r2SCAN on r2SCAN+rVV10 geometries predicts that reacted SOCl2 (split into ClO2S (with O from the slab, on Hf) and Cl (on Hf)) on amorphous HfO2 with 6.7 OH per nm² (coverage 0.84 per nm²) (remark: one small patch, and a learned potential made the glass; other products may be lower) has a ΔE_vac (adsorbate-covered minus adsorbate-free surface) of 0.80 eV.
r2SCAN on r2SCAN+rVV10 geometries predicts that intact adsorbed AlMe3 on trimethylsilylated α-cristobalite SiO2(101) (2.4 OSiMe3/nm², 2.4 OH/nm²) (coverage = 0.61/nm2) (remark: one of several forms of this termination) has a ΔE_vac (adsorbate-covered minus adsorbate-free surface) of 0.36 eV.
r2SCAN on r2SCAN+rVV10 geometries gives intact adsorbed SiH2 on amorphous Al2O3 with 7.2 OH per nm² (coverage 0.90 per nm²) (remark: one small patch, and a learned potential made the glass; the surface is metastable, as it has a lower form; at best metastable, as a reacted form is lower; a bond of the surface opens) a ΔE_vac (adsorbate-covered minus adsorbate-free surface) of -0.04 eV.
r2SCAN on r2SCAN+rVV10 geometries predicts that the adsorbed product of the step N-H* + ZnEt2 → N-ZnEt* + C2H6 on β-Si3N4(0001) with 6.0 NH2 and 6.0 NH per nm² (coverage 0.67 per nm²) (remark: the product may have lower forms) has a ΔE_vac (adsorbate-covered minus adsorbate-free surface) of 0.21 eV.
r2SCAN on r2SCAN+rVV10 geometries predicts that intact adsorbed SiHMe3 on bare Si(100), with buckled dimers (p(2×2)) (coverage 0.85 per nm²) has a ΔE_vac (adsorbate-covered minus adsorbate-free surface) of -1.02 eV.